Calculated properties

1. O-deficient site (V_O) with added Cl close to the a-HfO2/a-In2O3 interface, depth in a-In2O3 = 2.4 Å, relative to interface 1: HISS (remark: one site in one model; includes a wider rearrangement of the stack; the same calculation in HSE06 missed its lab check) (+3/+1) charge transition level above the a-In2O3 VBM 1.57 eV